Crystal	Space group	Theory	Result
Pu2NSCl2	Pmc21	r2SCAN+rVV10	magnetisation 0.77 T
UPu2N4	Pbam	r2SCAN	magnetisation 1.13 T; spin polarisation at Fermi level 100 %
Sc-Fe-Co compound Sc2FeCo3	P63/mmc, No. 194	r2SCAN	magnetisation 0.79 T; spin polarisation at Fermi level -55 %
V-Cr-Co compound V6Cr5Co	Immm, No. 71	r2SCAN	magnetisation 0.16 T; spin polarisation at Fermi level -55 %
Mn-Pd-Pt compound MnPd2Pt5	I4/mmm, No. 139	r2SCAN	magnetisation 0.52 T; spin polarisation at Fermi level 13 %
barium manganese chromium oxide (Ba2MnCrO6)	C2/m, No. 12	r2SCAN+U	magnetisation 0.085 T
barium iridium oxide (Ba6IrO)	P-31m, No. 162	r2SCAN+rVV10	magnetisation 0.019 T; spin polarisation at Fermi level 19 %
lithium neptunium oxide (Li8NpO6)	R-3, No. 148	r2SCAN	magnetisation 0.24 T